First-principles data

1. reduced-density amorphous InGaZnO4 (ρ = 5.24 g cm⁻³), O atom (bonded to 2 In and 1 Zn; 3.95 Å from the defect) at interstitial H (charge -1; as a hydroxyl; nearest metals In at 2.4 Å, In at 2.5 Å, Zn at 2.6 Å, Zn at 2.8 Å and Ga at 3.1 Å): HSE06 on r2SCAN geometries (remark: such values missed their lab check; a learned potential made the glass; metals trap two of the electrons, and in HSE06 such forms are almost never as stable as charge +1; includes a lasting rearrangement of the glass) NQCC C_Q for ¹⁷O 6.16 MHz